First-principles data

crystal & system & theory & remark & result \\
\hline
Pt(CH2CHCH2)(ads) → Pt(ads) + CH2CHCH2(ads) on Pt(111) & - & r2SCAN+rVV10//rev-vdW-DF2 & the same calculation in rev-vdW-DF2 missed its lab check & barrier height from the adsorbed reactant to the transition state 0.65 eV \\
reaction Al(iPr-amd)(CH3)2* → Al(CH3)2* + iPr-amd* on Al/Cu-terminated θ-CuAl2(101) & iPr-amd: N,N'-diisopropylacetamidinate & RPBE//rev-vdW-DF2 & the reactant is unbound in this method, so this means little & barrier height from the adsorbed reactant to the transition state 0.18 eV \\
C–O bond scission in adsorbed CO on NiSi2(111) (Si-terminated) with 15.6 extra Si atoms per nm² & supercell area of 1.15 nm² & rev-vdW-DF2 & this method missed its lab check on clean surfaces' barriers; the barrier may be too high, as the path starts above the reactants' lowest state; the surface itself rearranges & barrier height from the adsorbed reactant to the transition state 0.82 eV; apparent activation energy relative to the gas-phase reactant 0.72 eV \\
acac loss from adsorbed Rh(acac)(CO)2, giving Rh(CO)2* and acac*, over Rh(211) at a precoverage of 7.9 NH per nm² & 1.78 nm² cell, acac: acetylacetonate & r2SCAN+rVV10//rev-vdW-DF2 & the same calculation in rev-vdW-DF2 missed its lab check on clean surfaces' barriers; DFT didn't follow the whole path; the slab's lower magnetic state isn't used & barrier height from the adsorbed reactant to the transition state 1.30 eV; apparent activation energy relative to the gas-phase reactant -0.95 eV \\
the reaction Hf(N(CH3)2)3(NH3)* → Hf(HN(CH3)2)(N(CH3)2)2(NH2)* on Hf/N-terminated HfN(100) & - & optB88-vdW//rev-vdW-DF2 & the same calculation in rev-vdW-DF2 missed its lab check & barrier height from the adsorbed reactant to the transition state 0.88 eV \\
the reaction cyclo[CH(CH3)CH2N(CH3)2SiO]* → SiOCH(CH2N(CH3)2)(CH3)* on Ni(111) & - & RPBE//rev-vdW-DF2 & the surface itself rearranges; further bonds break past the saddle & barrier height from the adsorbed reactant to the transition state 2.85 eV \\
reaction SiH2I2* → SiHI2* + H* on Ru/Si-terminated CsCl-type RuSi(110) with 6.2 CO per nm² preadsorbed & supercell area of 0.97 nm² & optB88-vdW//rev-vdW-DF2 & the same calculation in rev-vdW-DF2 missed its lab check on clean surfaces' barriers; it may split as it lands & barrier height from the adsorbed reactant to the transition state 0.52 eV \\
CH3CHNCH3* → CH3CNCH3* + H* on Co/Si-terminated CoSi2(110) & - & r2SCAN+rVV10//rev-vdW-DF2 & the same calculation in rev-vdW-DF2 missed its lab check & barrier height from the adsorbed reactant to the transition state 0.37 eV; apparent activation energy relative to the gas-phase reactant -1.50 eV \\
decomposition of AlCl3* to AlCl2* + Cl* on Al/Co-terminated CoAl(110) preloaded with 6.6 Cl/nm² & supercell area of 0.91 nm² & RPBE//rev-vdW-DF2 & the layer rearranges into a higher form than its reference, and a lower one may exist; an adsorbed state may be short-lived; the saddle has no imaginary mode on a rigid slab; the reactant is unbound in this method, so this means little & barrier height from the adsorbed reactant to the transition state 0.75 eV \\
CH3CHCH2* → CH2CHCH2* + H* on the Al-terminated NiAl(100) surface & - & optB88-vdW//rev-vdW-DF2 & the same calculation in rev-vdW-DF2 missed its lab check & barrier height from the adsorbed reactant to the transition state 0.95 eV; apparent activation energy relative to the gas-phase reactant -0.82 eV \\
the reaction SiH2Cl2* → SiHCl2* + H* on Co/Si-terminated CoSi(100) precovered with 1.3 iPr-amd per nm² & 1.56 nm² cell, iPr-amd: N,N'-diisopropylacetamidinate & RPBE//rev-vdW-DF2 & it may split as it lands & barrier height from the adsorbed reactant to the transition state 0.29 eV \\
reaction CH3OH* → CH3* + OH* on Mo(110) precovered with 2.3 (Cp) per nm² & supercell area of 1.75 nm² & r2SCAN+rVV10//rev-vdW-DF2 & the same calculation in rev-vdW-DF2 missed its lab check on clean surfaces' barriers & barrier height from the adsorbed reactant to the transition state 0.98 eV; reverse barrier referenced to the products adsorbed separately 3.04 eV \\
elementary step BHN(C(CH3)(NCH3))(CH3)* → BN(C(CH3)(NCH3))(CH3)* + H* on the (10-11) surface of ruthenium & - & r2SCAN+rVV10//rev-vdW-DF2 & the same calculation in rev-vdW-DF2 missed its lab check & barrier height from the adsorbed reactant to the transition state 0.06 eV \\
reaction Ta(N(CH3)2)2* → Ta(N(CH3)2)* + N(CH3)2* on Al-terminated Al3Ta(110) precovered with 17.2 Al per nm² & supercell area of 1.4 nm² & RPBE//rev-vdW-DF2 & a lower path, on which other bonds change too, may exist & barrier height from the adsorbed reactant to the transition state 0.74 eV \\
elementary step Si3H8* → SiH3SiHSiH3* + H* on the Si termination of NbSi2(10-12) at 9.1 nm⁻² Cl precoverage & supercell area of 1.53 nm² & r2SCAN+rVV10//rev-vdW-DF2 & the same calculation in rev-vdW-DF2 missed its lab check on clean surfaces' barriers; the surface itself rearranges; an adsorbed state may be short-lived; it may split as it lands; the layer has a lower arrangement that the search missed; the barrier may be too high, as the path starts above the reactants' lowest state; the layer rearranges into a higher form than its reference, and a lower one may exist; the search may have missed a lower arrangement of the layer; may include a further rebuilding of the surface & barrier height from the adsorbed reactant to the transition state 2.15 eV \\
dissociation of adsorbed SiBrN(CH3)2 into adsorbed SiN(CH3)2 and Br on Mo/Si-terminated tetragonal MoSi2(110) & - & optB88-vdW//rev-vdW-DF2 & the same calculation in rev-vdW-DF2 missed its lab check; the saddle has no imaginary mode on a rigid slab & barrier height from the adsorbed reactant to the transition state 0.32 eV \\
reaction AlH(N(CH3)2)2* → Al(N(CH3)2)2* + H* on Al-terminated Ni2Al3(10-11) & - & RPBE//rev-vdW-DF2 & - & barrier height from the adsorbed reactant to the transition state 1.02 eV; apparent activation energy relative to the gas-phase reactant -0.81 eV \\
loss of one H atom from a ligand of adsorbed Ir(acac)2 yielding Ir(CH3C(O)CHC(CH2)O)(acac)* and H* on Ir(100) & acac: acetylacetonate & rev-vdW-DF2 & this method missed its lab check; the barrier may be far too high, as the path may not begin at the reactant's lowest pose & barrier height from the adsorbed reactant to the transition state 0.91 eV \\
the reaction SiClI* → SiCl* + I* on Si-terminated Mo5Si3(110) & - & r2SCAN+rVV10//rev-vdW-DF2 & the same calculation in rev-vdW-DF2 missed its lab check & barrier height from the adsorbed reactant to the transition state 0.32 eV \\
dissociation of adsorbed AlH(CH3)2 into adsorbed Al(CH3)2 and H on Al/Ir-terminated IrAl(110) with 9.8 preadsorbed F atoms per nm² & supercell area of 1.02 nm² & optB88-vdW//rev-vdW-DF2 & the same calculation in rev-vdW-DF2 missed its lab check on clean surfaces' barriers; the surface itself rearranges; the layer rearranges into a higher form than its reference, and a lower one may exist; an adsorbed state may be short-lived; it may split as it lands; the layer has a lower arrangement that the search missed; the saddle has no imaginary mode on a rigid slab; the search may have missed a lower arrangement of the layer; may include a further rebuilding of the surface & barrier height from the adsorbed reactant to the transition state 0.35 eV \\
elementary step N(CH3)2* → CH3NCH2* + H* on the Si termination of Mo3Si(110) at 14.8 nm⁻² N precoverage & supercell area of 1.35 nm² & optB88-vdW//rev-vdW-DF2 & the same calculation in rev-vdW-DF2 missed its lab check on clean surfaces' barriers; the surface itself rearranges; the layer rearranges into a lower form than its reference; the layer has a lower arrangement that the search missed; counts from the reactant's rearranged layer; may include a further rebuilding of the surface & barrier height from the adsorbed reactant to the transition state 1.16 eV \\
AlF2I* → AlFI* + F* step on Al-terminated D0₂₃-ZrAl3(110) & - & optB88-vdW//rev-vdW-DF2 & the same calculation in rev-vdW-DF2 missed its lab check & barrier height from the adsorbed reactant to the transition state 0.51 eV; apparent activation energy relative to the gas-phase reactant -1.93 eV \\
NH3* → NH2* + H* step on a η2-CuAl(001) slab with Al/Cu termination, Miller indices referred to axes b < c < a & - & RPBE//rev-vdW-DF2 & - & barrier height from the adsorbed reactant to the transition state 1.06 eV; apparent activation energy relative to the gas-phase reactant 0.31 eV \\
elementary step CH3N(CH3)CH2CH* → N(CH3)2* + CH2CH* over (Ni,Si)-terminated NiSi(010) indexed with b < a < c & - & optB88-vdW//rev-vdW-DF2 & the same calculation in rev-vdW-DF2 missed its lab check & barrier height from the adsorbed reactant to the transition state 0.85 eV \\
reaction Ti(N(CH3)2)3(Cp)* → Ti(cyclo[CCHCHCHCH])(N(CH3)2)3* + H* on Si-terminated C54-TiSi2(111) precovered with 4.4 I per nm² & supercell area of 1.82 nm² & rev-vdW-DF2 & this method missed its lab check on clean surfaces' barriers; the layer rearranges into a higher form than its reference, and a lower one may exist & barrier height from the adsorbed reactant to the transition state 1.06 eV; apparent activation energy relative to the gas-phase reactant 0.48 eV \\
Al(C2H5)Cl2* → Al(C2H5)Cl* + Cl* on Al/Ru-terminated RuAl(110) & - & optB88-vdW//rev-vdW-DF2 & the same calculation in rev-vdW-DF2 missed its lab check; the saddle is mainly another motion than the bond's breaking & barrier height from the adsorbed reactant to the transition state 0.24 eV; apparent activation energy relative to the gas-phase reactant -2.10 eV \\
the reaction Si3H8* → SiH3SiH2* + SiH3* on Si-terminated IrSi(011) (axes b < a < c) precovered with 2.5 CH2CHCH2 per nm² & 1.57 nm² cell & RPBE//rev-vdW-DF2 & it may split as it lands; the layer rearranges into a higher form than its reference, and a lower one may exist; the path may rise further; only an estimate, as no saddle converged; further bonds break past the saddle; the reactant is unbound in this method, so this means little & barrier height from the adsorbed reactant to the transition state 1.82 eV \\
dissociation of TaF5* into TaF4* and F* on the Si-terminated TaSi2(10-12) surface precovered with 15.7 Si atoms/nm² & supercell area of 1.53 nm² & optB88-vdW//rev-vdW-DF2 & the same calculation in rev-vdW-DF2 missed its lab check on clean surfaces' barriers; the surface itself rearranges; the layer rearranges into a lower form than its reference; an adsorbed state may be short-lived; the layer has a lower arrangement that the search missed; the layer is metastable; the top lies below the separated reactants or products & barrier height from the adsorbed reactant to the transition state -0.04 eV \\